Simulation summary

An Ag dopant on an Al site in cubic InAl$_{3}$P$_{4}$ [P$\bar{4}$3m, no. 215] (chemically ordered alloy) was studied in DD-RSH-CAM, where its nearest-neighbour Ag–P distance, charge state -2 equals 2.49 Å and its off-center displacement of Ag (charge state -2) equals 0.01 Å.